Computed values

compound	space group	system	functional	remark	result
Al3Sc	Pm-3m	Si on Sc's site	r2SCAN	not checked against measurements	dissolution energy of Si with elemental bulk Si and Sc as reference states 3.58 eV
amorphous SiBCN with 8% H (modelled as Si28B24N54C8H10)	-	one NH3 molecule, at one cell's lowest site, centred 2.45 Å from the nearest atom of the undisturbed glass, closest contact H to N 1.75 Å	rev-vdW-DF2 on r²SCAN+rVV10 geometries	not checked against measurements; the glass is a bond-switching model; for the intact gas, which may also react with the glass	insertion energy (from the gas phase, negative when bound) -1.70 eV
Zn atom inserted into amorphous AlN	-	defect charge +1, E<sub>F</sub> at mid-gap, mean over cells (lowest-energy site in each)	r2SCAN	not checked against measurements; a learned potential made the glass	E<sub>sol</sub> vs. bulk Zn 1.67 eV; incorporation energy relative to an isolated Zn atom 0.20 eV
an extra Si atom in amorphous W36Si14N50	-	relaxed from the largest voids, mean over sites	RPBE on r²SCAN geometries	not checked against measurements; a learned potential made the glass	E<sub>sol</sub> vs. bulk Si 0.30 eV
cubic ruthenium monoaluminide (RuAl)	Pm-3m, no. 221	point defect Ti<sub>Al</sub>	PBEsol on r²SCAN geometries	not checked against measurements	dissolution energy of Ti with elemental bulk Ti and Al as reference states -0.58 eV
tetragonal dimolybdenum nitride (Mo<sub>2</sub>N)	I4<sub>1</sub>/amd, no. 141	point defect Ni<sub>Mo</sub>	RPBE on r²SCAN geometries	not checked against measurements; the host's order may not be its lowest; the perfect host can distort, which makes this less sure; the ideal crystal is unstable in this method; may not be converged with the cell's size	dissolution energy of Ni with elemental bulk Ni and Mo as reference states 0.21 eV
Ru	P63/mmc	B trapped at a vacancy, B next to 8 Ru, including the vacancy's formation, B taken from α-rhombohedral B	RPBE on rescaled r²SCAN geometries	not checked against measurements	heat of solution without zero-point correction 1.88 eV
In atom inserted into amorphous TiN	-	seeded in the largest open-volume sites and relaxed, site-averaged	r2SCAN	not checked against measurements; a learned potential made the glass; the glass settled further at some sites	E<sub>sol</sub> vs. bulk In 1.30 eV
tetragonal titanium monoaluminide (TiAl)	P4/mmm, no. 123	carbon trapped by the aluminum vacancy, C neighbors: 4 Ti + 1 Al, incl. vacancy formation energy, μ(C) = μ(diamond), μ(Al) = μ(elemental Al)	RPBE on rescaled r²SCAN geometries	not checked against measurements; run without spin, though r2SCAN would give the crystal moments	heat of solution without zero-point correction 1.85 eV
Rh atom inserted into amorphous HfO<sub>2</sub>	-	charge state 0, averaged over the lowest-energy site in each cell	DD-PBE0 on r²SCAN geometries	not checked against measurements; a learned potential made the glass; the glass settled further in some cells	incorporation energy relative to an isolated Rh atom -2.39 eV
Ni2Si	Pnma	F trapped at a vacancy of Si, F next to 10 Ni, including the vacancy's formation, F taken from F2 gas, removed Si referred to the pure element	r²SCAN+rVV10 on rescaled r²SCAN geometries	not checked against measurements	heat of solution without zero-point correction 1.05 eV; E<sub>sol</sub> incl. r2SCAN ZPE 1.05 eV
trigonal tungsten hemicarbide (W<sub>2</sub>C)	P-31m, no. 162	point defect Mo<sub>i</sub>	optB86b-vdW on r²SCAN geometries	not checked against measurements	impurity formation energy of Mo with μ_Mo = E<sub>bulk</sub>(Mo) 5.62 eV
cubic cobalt disilicide (CoSi<sub>2</sub>)	Fm-3m, no. 225	point defect Ru<sub>Si</sub>	PBEsol on r²SCAN geometries	not checked against measurements	dissolution energy of Ru with elemental bulk Ru and Si as reference states 1.01 eV
Fe atom inserted into amorphous SiO<sub>2</sub>	-	charge state 0, averaged over the lowest-energy site in each cell	r²SCAN+rVV10 on r²SCAN geometries	not checked against measurements; a learned potential made the glass	E<sub>sol</sub> vs. bulk Fe 3.16 eV; incorporation energy relative to an isolated Fe atom -1.72 eV
tetragonal copper dialuminide (CuAl<sub>2</sub>)	I4/mcm, no. 140	point defect Zr<sub>Cu</sub>, chemical potentials bounded by the elemental phases or spontaneous vacancy formation, competing compounds not considered	r2SCAN	not checked against measurements	solution energy of Zr under Cu-rich conditions, relative to bulk Zr 1.90 eV; solution energy of Zr under Al-rich conditions, relative to bulk Zr 1.41 eV
vitreous SiO<sub>2</sub>	-	one He atom, most favorable site in one cell, center to nearest glass atom 3.05 Å before insertion, shortest contact after insertion 3.06 Å for He–O	rev-vdW-DF2 on r²SCAN+rVV10 geometries	not checked against measurements; a learned potential made the glass	insertion energy (from the gas phase, negative when bound) -0.05 eV